* (101̄0) Sc₃IrGa₂Al₃ surface (P6̄2m), film thickness 11.5 Å: HSE06 (remark: doubtful: it includes the strain energy of another functional's geometry) surface energy γ 1.76 J m⁻²